[PBE0-D3(BJ)//ωB97X-D3(BJ)] vapor-phase conversion of WH(O)F₃ and SiH₄ into WH₂(O)F₂ and SiH₃F by exchange of ligands (remark: not checked against measurements): reaction enthalpy at 298 K = -3.9 kJ/mol
[r²SCAN-D4//ωB97X-D3(BJ)] reaction of WCl₂I₃ with HI to form WClI₄ and HCl in the gas phase (remark: the same calculation in ωB97M-V missed its lab check on transition metals' reaction enthalpies; strong spin-orbit coupling is left out): reaction enthalpy at 298 K = 8.4 kJ/mol
[r²SCAN-D4//ωB97X-D3(BJ)] abstraction reaction AlH(CH₃)₂ + CF₃ → AlH(CH₂)(CH₃) + CHF₃ in the gas phase: reaction enthalpy at 298 K = -26.5 kJ/mol
[PW6B95-D3(BJ)//ωB97X-D3(BJ)] gas-phase ligand exchange via proton transfer SnCl₄ + HN(CH₃)₂ → Sn(N(CH₃)₂)Cl₃ + HCl: reaction enthalpy at 298 K = 65.2 kJ/mol
[CCSD(T)//ωB97X-D3(BJ)] the gas-phase protolysis SiF2(CH3)(N(CH3)2) + HF → SiF3N(CH3)2 + CH4: reaction enthalpy at 298 K = -146.6 kJ/mol
[CCSD(T)//ωB97X-D3(BJ)] vapor-phase conversion of MoHCl₃ and BH₃ into MoH₂Cl₂ and BH₂Cl by exchange of ligands (remark: not checked against measurements): reaction enthalpy at 298 K = 48.1 kJ/mol
[PW6B95-D3(BJ)//ωB97X-D3(BJ)] the gas-phase insertion InF3 + SiF2 → In(SiF3)F2: reaction enthalpy at 298 K = -278.5 kJ/mol
[PBE0-D3(BJ)//ωB97X-D3(BJ)] gas-phase oxidative addition Rh(EtCp)(CO) + HI → RhH(EtCp)I(CO) (remark: the same calculation in ωB97M-V missed its lab check on transition metals' reaction enthalpies): reaction enthalpy at 298 K = -221.6 kJ/mol
[r²SCAN-D4//ωB97X-D3(BJ)] gas-phase abstraction MoO2(acac)2 + OH → MoO2(CH3C(O)CHC(CH2)O)(acac) + H2O, acac: acetylacetonate (remark: the same calculation in ωB97M-V missed its lab check on transition metals' reaction enthalpies): reaction enthalpy at 298 K = -110.6 kJ/mol
[r²SCAN-D4//ωB97X-D3(BJ)] gas-phase ligand exchange Hf(N(CH3)2)3Cp + AlH3 → HfH(N(CH3)2)3 + AlH2Cp (remark: not checked against measurements): reaction enthalpy at 298 K = 77.7 kJ/mol
[r²SCAN-D4//ωB97X-D3(BJ)] the gas-phase protolysis Mo(N(CH3)2)4 + (CH3)2NNH2 → Mo(CH3N(CH3)NH)(N(CH3)2)3 + HN(CH3)2 (remark: the same calculation in ωB97M-V missed its lab check on transition metals' reaction enthalpies): reaction enthalpy at 298 K = -0.6 kJ/mol
[PBE0-D3(BJ)//ωB97X-D3(BJ)] reaction of Hf(OH)I₃ with H₂O to form Hf(OH)₂I₂ and HI in the gas phase (remark: the same calculation in ωB97M-V missed its lab check on transition metals' reaction enthalpies): reaction enthalpy at 298 K = 10.4 kJ/mol
[CCSD(T)//ωB97X-D3(BJ)] vapor-phase conversion of SiH₃N(CH₃)₂ and BBr₃ into SiH₂BrN(CH₃)₂ and BHBr₂ by exchange of ligands (remark: not checked against measurements): reaction enthalpy at 298 K = -47.6 kJ/mol
[PBE0-D3(BJ)//ωB97X-D3(BJ)] the gas-phase ligand exchange Co(acac)2 + SiH(CH3)3 → CoH(acac) + Si(CH3)3(OC(CH3)(CHC(CH3)(O))), acac: acetylacetonate (remark: not checked against measurements): reaction enthalpy at 298 K = 139.7 kJ/mol
[r²SCAN-D4//ωB97X-D3(BJ)] reaction of BBr₃ with (CH₃)₂NNH₂ to form BBr₂NHN(CH₃)₂ and HBr in the gas phase: reaction enthalpy at 298 K = -69.5 kJ/mol
[PW6B95-D3(BJ)//ωB97X-D3(BJ)] vapor-phase conversion of GeH₄ and SiH₂I₂ into GeH₃I and SiH₃I by exchange of ligands (remark: not checked against measurements): reaction enthalpy at 298 K = 1.3 kJ/mol
[CCSD(T)//ωB97X-D3(BJ)] abstraction reaction Ga(CH₃)₃ + NH₂ → Ga(CH₂)(CH₃)₂ + NH₃ in the gas phase: reaction enthalpy at 298 K = -33.1 kJ/mol
[r²SCAN-D4//ωB97X-D3(BJ)] gas-phase reaction RuCp2 + Si(OCH3)(OSiH3)3 → Ru(CH3O)Cp + Si(OSiH3)3(cyclo[CHCHCHCHCH]), second reactant: a molecular model of a methoxy group; surface modeled: silica (remark: not checked against measurements): reaction enthalpy at 298 K = 324.2 kJ/mol
[ωB97M-V//ωB97X-D3(BJ)] reaction of WOCl₃F with HCl to form WOCl₄ and HF in the gas phase (remark: this method missed its lab check on transition metals' reaction enthalpies): reaction enthalpy at 298 K = 27.1 kJ/mol, Gibbs energy of reaction at 100 °C and 1 bar = 32.3 kJ/mol, Gibbs energy of reaction at 200 °C and 1 bar = 33.7 kJ/mol, Gibbs energy of reaction at 300 °C and 1 bar = 35.1 kJ/mol, Gibbs energy of reaction at 400 °C and 1 bar = 36.5 kJ/mol
[PW6B95-D3(BJ)//ωB97X-D3(BJ)] the gas-phase protolysis Si(CH3)3(OH) + H2O → Si(CH3)2(OH)2 + CH4: reaction enthalpy at 298 K = -118.4 kJ/mol
[PBE0-D3(BJ)//ωB97X-D3(BJ)] gas-phase protolysis SiH(N(CH3)2)3 + CH3SH → SiH(N(CH3)2)2(SCH3) + HN(CH3)2: reaction enthalpy at 298 K = -1.9 kJ/mol
[PW6B95-D3(BJ)//ωB97X-D3(BJ)] gas-phase protolysis Hf(N(CH3)2)4 + (CH3)3CNH2 → Hf((CH3)3CNH)(N(CH3)2)3 + HN(CH3)2 (remark: the same calculation in ωB97M-V missed its lab check on transition metals' reaction enthalpies): reaction enthalpy at 298 K = -5.2 kJ/mol
[ωB97M(2)//PBE0-D3(BJ)] gas-phase reaction CH3CH2NCH2 → C2H4 + CH2NH (remark: not checked against measurements): reaction enthalpy at 298 K = 94.0 kJ/mol
[PW6B95-D3(BJ)//ωB97X-D3(BJ)] vapor-phase conversion of HfHCl₃ and AlH₃ into HfH₂Cl₂ and AlH₂Cl by exchange of ligands (remark: not checked against measurements): reaction enthalpy at 298 K = 48.9 kJ/mol
[ωB97M-V//ωB97X-D3(BJ)] vapor-phase conversion of GeCl(CH₃)₃ and Al(CH₃)₃ into Ge(CH₃)₄ and Al(CH₃)₂Cl by exchange of ligands (remark: not checked against measurements): reaction enthalpy at 298 K = -65.0 kJ/mol, Gibbs energy of reaction at 100 °C and 1 bar = -61.6 kJ/mol, Gibbs energy of reaction at 200 °C and 1 bar = -61.0 kJ/mol, Gibbs energy of reaction at 300 °C and 1 bar = -60.4 kJ/mol, Gibbs energy of reaction at 400 °C and 1 bar = -59.8 kJ/mol
[optB88-vdW//PBE0-D3(BJ)] gas-phase reaction CH3CH2NCH2 → CH2NCH2 + CH3 (remark: not checked against measurements): reaction enthalpy at 298 K = 304.5 kJ/mol
[PW6B95-D3(BJ)//ωB97X-D3(BJ)] Ir(Me-amd)(CO)₂ + CH₃OH → Ir(CH₃O)(CO)₂ + HMe-amd (gas phase), HMe-amd: N,N'-dimethylacetamidine, Me-amd: N,N'-dimethylacetamidinate (remark: the same calculation in ωB97M-V missed its lab check on transition metals' reaction enthalpies): reaction enthalpy at 298 K = 123.6 kJ/mol
[PBE0-D3(BJ)//ωB97X-D3(BJ)] gas-phase oxidative addition Ru(Me-amd)2(CO) + CH3OH → RuH(Me-amd)2(CH3O)(CO), Me-amd: N,N'-dimethylacetamidinate (remark: the same calculation in ωB97M-V missed its lab check on transition metals' reaction enthalpies; the path may end in a higher isomer of the product): reaction enthalpy at 298 K = 27.8 kJ/mol
[ωB97M-V//ωB97X-D3(BJ)] gas-phase protolysis Ir(CH2CHCHCH2)Cp + CH3OH → Ir(CH2CHCHCH2)(CH3O) + CpH (remark: this method missed its lab check on transition metals' reaction enthalpies): reaction enthalpy at 298 K = 181.1 kJ/mol, Gibbs energy of reaction at 100 °C and 1 bar = 171.4 kJ/mol, Gibbs energy of reaction at 200 °C and 1 bar = 169.4 kJ/mol, Gibbs energy of reaction at 300 °C and 1 bar = 167.6 kJ/mol, Gibbs energy of reaction at 400 °C and 1 bar = 165.8 kJ/mol
[PW6B95-D3(BJ)//ωB97X-D3(BJ)] vapor-phase reaction CpRu(CO)2Et + TiCl₄ ⟶ CpRu(CO)2Cl + Ti(C₂H₅)Cl₃ (remark: not checked against measurements): reaction enthalpy at 298 K = 54.3 kJ/mol
[CCSD(T)//ωB97X-D3(BJ)] the gas-phase ligand exchange MoH3Cl2 + BH3 → MoH4Cl + BH2Cl (remark: not checked against measurements): reaction enthalpy at 298 K = 60.5 kJ/mol
[PBE0-D3(BJ)//ωB97X-D3(BJ)] vapor-phase conversion of AlH₂Cl and BH₃ into AlH₃ and BH₂Cl by exchange of ligands (remark: not checked against measurements): reaction enthalpy at 298 K = 60.2 kJ/mol